Computed values

C4Ge2Pb5Sn in P1 by rev-vdW-DF2 (remark: doubtful: it includes the strain energy of another functional's geometry) => E_f 1.08 eV per atom
Au2SiTe4Zn in I-4 by HSE06 => theoretical lowest direct band-gap energy E_dir 0.634 eV